DFT results

At the r²SCAN level, an O atom (bonded to 3 Ga; 3.42 Å from the defect) at an O vacancy holding one H (charge -1; as H on metal; the missing O was bonded to 3 Ga; nearest metals Ga at 1.7 Å, Ga at 1.8 Å, Ga at 2.2 Å, In at 3.2 Å and Ga at 3.4 Å) in amorphous indium-gallium oxide (1:5 In:Ga) (remark: such values missed their lab check; a learned potential made the glass; metals trap two of the electrons, and in HSE06 such forms are almost never as stable as charge +1) shows a C_Q (e²qQ/h) of ¹⁷O of 5.02 MHz and a quadrupolar asymmetry parameter η_Q of 0.70.
At the LDA level, (Mg, Si)-codoped w-GaN with Mg on 8.33% and Si on 8.33% of cation sites ((0001) film at +2% biaxial strain, one quasi-random Ga40Mg4Si4N48 cell) (remark: not checked against measurements) shows a cell length a of 3.209 Å and a c of 5.073 Å.
According to PBEsol on HSE06+D3(BJ) geometries, interstitial H (charge +1; 6.7 Å into the amorphous HfO2 from the interface; nearest its centre are H at 0.0 Å, O at 1.0 Å and O at 1.7 Å) in a stack of amorphous HfO2 on monolayer WSe2 (remark: atoms' shifts narrowly missed their lab check; one small model of the interface; includes a wider rearrangement of the stack) has a change in initial-state Hf 4f binding energy caused by the defect at one atom 3.1 Å from its centre of 0.17 eV, an initial-state O 1s BE shift due to the defect for the atom with the lower of 2 distinct values 3.2 Å from its center of 0.12 eV, a defect-induced O 1s BE shift without final-state effects (one atom 3.2 Å from the defect center, higher signed value of the 2 site types there) of 0.21 eV and a change in initial-state Hf 4f binding energy caused by the defect at one atom 3.2 Å from its centre of 0.16 eV.
According to RPBE on rescaled r2SCAN geometries, the Cl-O pair (Cl on Ni's site and O off-centre on a vacant Ni site) in NiAl (Pm-3m) (CsCl type structure, 108-site supercell) (remark: not checked against measurements; may include binding to the vacancy beside O; the two sharing one site, which wasn't tried, may be lower; the interaction reaches far, so further shells and periodic images may matter; only an order of magnitude, with no vibrational entropy) has an equilibrium log₁₀[c_pair/(c_1 c_2)] in dilute solution at 100 °C (c_1 and c_2 for unpaired atoms, all concentrations per host atom) of 8.3 and an equilibrium log₁₀[c_pair/(c_1 c_2)] in dilute solution at 400 °C (c_1 and c_2 for unpaired atoms, all concentrations per host atom) of 5.0.
At the r2SCAN+rVV10 level, Au/W(110) (single adatom, 3% biaxial tensile strain) shows a shortest distance to an W atom at the most stable adsorption site of 2.69 Å, a height h at the preferred adsorption site, above the top atom of the clean surface of 2.03 Å, a Bader charge in the most favourable adsorption site of -0.59 e and an absolute Hirshfeld spin moment of the adatom at its most stable site of 0.00 μB.
According to DD-r2SCAN, the Zn–vacancy complex (Zn_{Ga}–V_{Ga}) in InGaZnO4 (P2/m, monoclinic) (with its cations ordered, net spin 4 μB at charge +2 and 3 μB at charge +1) (remark: the same atoms are lower as another defect; such values missed their lab check) has a reorganisation energy λ for q = +2, starting at the q = +1 equilibrium geometry of 0.86 eV, a Huang–Rhys factor for lattice relaxation after the charge-state change +1 → +2, evaluated in charge state +2 of 35, an effective vibrational quantum ħΩ at charge +2 along the generalized coordinate Q between charge states +2 and +1 of 19 meV, a reorganisation energy λ for q = +1, starting at the q = +2 equilibrium geometry of 1.29 eV, a Huang–Rhys factor for lattice relaxation after the charge-state change +2 → +1, evaluated in charge state +1 of 40 and an effective vibrational quantum ħΩ at charge +1 along the generalized coordinate Q between charge states +2 and +1 of 28 meV.
At the rev-vdW-DF2 with spin-orbit coupling level, a stack of two identically oriented CdBr2 monolayers in the AbC BcA arrangement (sites lettered from the bottom, anions in capitals) (remark: not checked against measurements) shows a theoretical E_gap of 2.75 eV.
According to r²SCAN, an O atom (bonded to 2 Ga and 2 Zn; 3.09 Å from the defect) at interstitial H (charge -1; as H on metal; nearest metals Zn at 1.7 Å, Ga at 1.7 Å, Zn at 2.5 Å, Zn at 2.9 Å and Zn at 3.1 Å) in In-Ga-Zn oxide (amorphous, 1:3:6 metal atomic ratio) (remark: not checked against measurements; a learned potential made the glass; usually not the lowest form at this charge; without the cell's charged background, about 0.2 eV higher per unit of positive charge; with the core hole its sign may differ) has an O 1s binding energy shift without final-state effects, relative to the O average in the defect-free film of 0.45 eV and an O 1s binding energy shift in the initial-state approximation, relative to the same atom without the defect of -0.20 eV.
At the DD-PBE0 on HSE06 geometries level, the Fe–Si complex (Fe_{Ga}–Si_{Ga}) in β-Ga2O3 (C2/m, monoclinic) (charge +1, spin 5/2, on the Ga site with 4 O at a mean 1.84 Å and the Ga site with 6 O at a mean 2.00 Å, about Cs symmetry, nucleus: Si with 4 O at 1.65 Å, part of the defect, 3.29 Å from the atom with the most spin) (remark: the isotropic part lacks core polarization) shows an isotropic part of the ²⁹Si hyperfine tensor of -0.67 MHz and a b(²⁹Si) (A∥ = a + 2b) of -0.40 MHz.
At the PBEsol ΔSCF on r2SCAN+rVV10 geometries level, a surface Zr atom (bonded to 6 O and H; 1.6 Å below the adsorbate-free surface's top heavy atom; one of 2 alike) beside intact adsorbed SiH4 on ZrO2(-111) (monoclinic, hydroxylated, bridging OH at 4.5 nm⁻²) (coverage 0.75 per nm²) (remark: its lab check passed, but had no case like this; a bond of the surface opens; less sure for a transition metal in a compound) shows a Zr 3d5/2 binding energy shift relative to the substrate peak of -0.05 eV.
According to r²SCAN, an interstitial Sn impurity in a-Si:H with hydrogen concentration of 10 at.% (charge +2, mean over cells' lowest sites) (remark: a learned potential made the glass) has a total magnetic moment of 0.0 μB.
According to rev-vdW-DF2, the elementary step SiH3N(CH3)2* ⟶ N(CH3)2* + SiH3* on CoSi2(111) (Si termination) precovered with 3.6 CO/nm² (1.12 nm² cell) (remark: this method missed its lab check on clean surfaces' barriers; a lower path may have been missed) has a forward activation barrier from the adsorbed reactant of 0.70 eV.
At the r²SCAN level, the full screw dislocation in GaAs (F-43m, cubic) (Burgers vector 1/2⟨110⟩, line along ⟨110⟩, lowest core structure found, dipole array with cores 20 Å apart) (remark: not checked against measurements; a split core, whose energy depends on the cell; the lowest core is split in two, so its energy depends on the cell) shows an E_core (r_c = b) of 0.377 eV/Å and a dislocation energy per unit length, including core and elastic contributions of 0.764 eV/Å.
At the PBEsol ΔSCF on r2SCAN+rVV10 geometries level, a Si atom (in C3H9Si; bonded to 3 C, and to O of the surface) of the adsorbed product of the step SiMe3(NMe2) → SiMe3* + NMe2* on siloxane-terminated α-quartz SiO2(0001) surface (coverage 0.70 per nm²) (remark: not checked against measurements; the product may have lower forms) shows a Si 2p3/2 core-level shift relative to Si bonded to N and 3 C in gas-phase SiMe3(NMe2) of 0.56 eV.
At the ωB97X-D3(BJ) level, the gas-phase insertion SiH(N(CH3)2)3 + SiCl2 → CH3N(CH3)Si(N(CH3)2)(SiHCl2)N(CH3)CH3 shows a length of the reacting Si–H bond in the first reactant of 1.49 Å, a Mayer bond index for the Si-H bond that reacts in the first reactant of 0.97 and a Hirshfeld partial charge on the Si atom of the first reactant of 0.41 e.
At the HSE06 level, interstitial C near the SiO2 interfaces with the +c and −c polar faces of 4H-SiC (interface model 3) (4.9 Å into the amorphous SiO2 from interface 1, the Si face, (0001), of 4H-SiC against SiO2, bonded to 1 O + 1 Si at charge +2, bonded to 1 O + 2 Si at charge -1) (remark: one site in one model; includes a wider rearrangement of the stack; this method missed its lab check) shows a (0/-1) charge transition level above the VBM of 4H-SiC of 2.64 eV, a 0/-1 ionization level below the CBM of 4H-SiC of 0.49 eV, a thermodynamic transition level ε(0/-1) relative to the valence band maximum of amorphous SiO2 of 5.31 eV and a thermodynamic transition level (0/-1), energy below the conduction band minimum of amorphous SiO2 of 2.17 eV.
According to r2SCAN+rVV10, CoCp(CO)2 adsorbed on bare wurtzite ZnO(10-10) (coverage 0.75 per nm², intact) has a net atoms-in-molecules (Bader) charge on the adsorbate of 0.13 e and an E_vac(after adsorption) − E_vac(before adsorption) of -0.53 eV.
According to PBEsol on HSE06 geometries, Co on Ti's site in anatase TiO2 (I41/amd) (charge -2, spin 3/2, about C2 symmetry, nucleus: Ti with 6 O at 1.83 to 2.00 Å, 3.76 Å from the atom with the most spin, mean of 2 alike) (remark: hardly checked against measurements for such a metal; another electronic state than HSE06's) has an A_iso(⁴⁷Ti) of -0.55 MHz and an axial component of the ⁴⁷Ti hyperfine tensor, (A∥ − a_iso)/2 of -0.22 MHz.
According to LAK on r2SCAN geometries, CdTe (F-43m) at a substitutional Al doping level of 4.5×10²⁰ cm⁻³ (Cd-site dopant fraction x = 3.12%) (periodic array of neutral dopants, at the undoped r2SCAN+rVV10 lattice, no spin-orbit coupling) (remark: not checked against measurements) has a dopant scattering strength for electrons 1.21 eV from the band edge at scattering vector 0.48 Å⁻¹, as rms matrix element times cell volume of 83 eV Å³.
At the RPBE on rescaled r2SCAN geometries level, interstitial H paired with Ti substituting for Ir in Ir (Fm-3m, cubic) (108-site supercell) (remark: not checked against measurements) shows an E_bind for the most energetically favourable geometry found (positive if bound) of 0.147 eV.
According to PBEsol, a perovskite BaTiO3 supercell of 8 formula units with 1 Ba replaced by Bi and another 1 by Na (lowest arrangement found, stress-free, space group Cm, pseudocubic axes a ≤ b ≤ c, single domain at 0 K and fixed strain) (remark: the same calculation in r2SCAN+rVV10 missed its lab check; a very soft mode makes the permittivity uncertain along one axis; functionals give different space groups; the cell is polar, so this may be a frozen ferroelectric's response) has a minimum principal static relative permittivity of 21.5, a second-largest eigenvalue of the total (electronic + ionic) dielectric tensor of 350 and a largest principal static dielectric constant of 407.
According to r²SCAN, an ordered alloy with Mg substituting for 1 of 8 In atoms in InP (F-43m, cubic) (neutral In7MgP8 cell of symmetry F-43m, in tension along [111], other stresses relaxed) has a length of the most stretched In–P bond at 20% tensile strain of 3.683 Å.
According to r²SCAN, Mg on Ba's site in rhombohedral BaTiO3 (R3m) has a Bader charge of the Mg atom in charge state +2 of 1.78 e and a Bader charge of the Mg atom in charge state 0 of 1.77 e.
According to r²SCAN, an O vacancy with added 2 H near the interface of amorphous HfO2 on amorphous Al2O3 (0.1 Å into the amorphous Al2O3 from interface 1) (remark: one site in one model; the passivant doesn't stay bonded at the defect; this method missed its lab check) has an O–H interatomic distance, q = +4 of 0.970 Å, a harmonic O–H stretching wavenumber in charge state +4 of 3678 cm^-1, an anharmonic oxygen-hydrogen stretching wavenumber, charge +4 of 3488 cm^-1, a harmonic O-D stretch wavenumber at charge state +4 of 2678 cm^-1 and an O-D local vibrational mode (LVM) frequency with anharmonic correction, charge state +4 of 2577 cm^-1.
At the RPBE//r2SCAN+rVV10 level, the reaction Ga(CH3)3(g) + NH2* → NH(Ga(CH3)2)* + CH4(g) (exchange with a surface group; the two bonds swap partners) at a surface Al atom on otherwise clean AlN(10-10) surface (a neighbouring N bears H, 1.23 nm² cell) (remark: not checked against measurements; other bonds change too; the reference surface relaxed to a lower form; the surface rearranged as it relaxed) shows an E_a from an intermediate of 1.92 eV, a TS energy vs. separated reactants of 0.26 eV and a reverse barrier from an intermediate of 1.78 eV.
At the r2SCAN+rVV10 level, a Si dangling bond (backed by two Si and one Ge, a centre of the Pb family) near the interface of SiO2 on Si0.5Ge0.5(001) with the in-plane lattice parameter of the Si0.5Ge0.5 fixed to that of Si (0.9 Å into the Si0.5Ge0.5 from interface 1, total charge 0, reaction: Si-Cl + H2O → Si-OH + HCl) (remark: one path at one site in one model; not checked against measurements) shows a forward reaction barrier of 0.67 eV, a reverse energy barrier of 0.19 eV and an energy change of the reaction (products minus reactants) of 0.48 eV.
At the ωB97X-D3(BJ) level, the product complex (PC) for the ligand exchange Nb(CH3)3Cl2(g) + Zn(C2H5)2(g) → Nb(C2H5)(CH3)3Cl(g) + Zn(C2H5)Cl(g) (singlet) shows a ΔS(298 K, 1 bar) relative to separated reactants of -207.7 J/(mol K), a Nb···C separation in the additional bonding contact between the reactants of 2.63 Å, a Mayer bond order of the extra niobium–carbon bond connecting the two reactant fragments of 0.18, a Nb···H separation in the additional bonding contact between the reactants of 2.21 Å, a Mayer bond order of the extra niobium–hydrogen bond connecting the two reactant fragments of 0.16 and a Cl···Zn separation in the additional bonding contact between the reactants of 2.32 Å.
According to r²SCAN, Pmc2₁ MgZnO2 with an Hf-for-Mg substitution level of 3.12% (6.6×10²⁰ cm⁻³) (ordered alloy, periodic array of neutral dopants, at the undoped r2SCAN lattice, site symmetry m) (remark: not checked against measurements) has an average first-shell distance around hafnium of 1.962 Å, a smallest first-neighbour distance around hafnium of 1.959 Å, a longest Hf nearest-neighbor bond length of 1.965 Å, a distance of Hf from the ideal lattice position of 0.09 Å and an average distance from the original host atom to its nearest neighbors before substitution of 1.964 Å.
According to RPBE on r2SCAN+rVV10 geometries, a polar Pca2_1 Hf0.5Zr0.5O2(001) slab between two RuAl(110) electrodes held at the same potential (8 cation planes thick, ordered alloy, CsCl-type RuAl strained to fit the film, abrupt single-domain model, polarization counted from cubic fluorite, with 1/2 H added for each outermost cation at its top interface, polarized away from the top interface) (remark: the same calculation in HSE06 missed its lab check) has a Schottky barrier for electrons Φ_Bn (P away from the contact) of 1.31 eV, an electron Schottky barrier height with polarization pointing toward the interface of 1.53 eV, a φ_Bp at the interface where P points from the electrode into the film of 2.85 eV and a hole barrier Φ_h at the interface with positive bound polarization charge of 2.63 eV.
At the r²SCAN level, O at the coincidence interface of Ru(0001) with β-Si3N4(0001) (one solute atom per 1.58 nm², matched at 25:3 surface cells, rotated by 30°, Si3N4 strained by 2.6% and 2.6%) (remark: not checked against measurements; an idealized interface, with no sites tried inside the Si3N4; the fracture surfaces are metastable; includes a transfer of charge that parted faces wouldn't have) shows an energy to move a solute from an interstitial site in bulk Ru to the Si3N4 fracture surface (negative if bound) of -2.25 eV.
According to LAK on r2SCAN+rVV10 geometries, γ-InSe (R3m) with Br on 2% of the Se sites (3.4×10²⁰ cm⁻³) (bulk layered crystal, periodic array of neutral dopants, site beside 3 In (in its layer's upper half, along z), at the undoped r2SCAN+rVV10 lattice, site symmetry 3m, no spin-orbit coupling) (remark: the same calculation in HSE06 missed its lab check; another form is close in energy, and other methods may prefer it; the sampled k-points may miss some valleys) has an optical m* for n-type carriers of 0.332 mₑ and an ω_p (unscreened) of 1.19 eV.
At the harmonic transition-state theory on RPBE//rev-vdW-DF2 level, the reaction CH3CH2I* → C2H5* + I* on Ru(0001) precovered with 2.9 tmm per nm² (1.02 nm² cell, tmm: trimethylenemethane) shows a log10 of the site-normalized backward rate constant in s⁻¹ at unit coverages, 300 °C of -4.9 and a log10(reaction probability per collision from the gas) at 300 °C, site blocking by the layer ignored of -26.8.